HSE06 ΔSCF on r2SCAN+rVV10 geometries predicts that a P atom (bonded to 3 H, and to Ga of the surface) of intact adsorbed PH3 on bare In0.5Ga0.5As(110) (coverage 0.69 per nm²) (remark: not checked against measurements; the alloy is an ordered stand-in) has a P 2p3/2 binding energy shift relative to P bonded to 3 H in gas-phase PH3 of -0.78 eV.